* low-density a-InGaZnO₄ (ρ = 4.75 g/cm³), O atom (bonded to 3 In and 1 Ga; to 2 In and 1 Ga without the defect; 2.83 Å from the defect) at interstitial H (charge -1; as H on metal; nearest metals In at 1.7 Å, Zn at 3.2 Å, Ga at 3.4 Å, Ga at 3.7 Å and Zn at 3.8 Å): r2SCAN (remark: such values missed their lab check; a learned potential made the glass; usually not the lowest form at this charge) ¹⁷O quadrupole coupling C_Q (eQV_zz/h) -3.11 MHz, quadrupole asymmetry parameter η 0.46